corundum V2O3 (space group R-3c), (0001) surface, 9.5 Å film / DFT-PBE / density of states within about 0.2 eV of the Fermi energy: 0.493 states/eV per atom / spin polarization near E_F: 71.55 % / largest local magnetic moment (spin contribution): 2.021 Bohr magnetons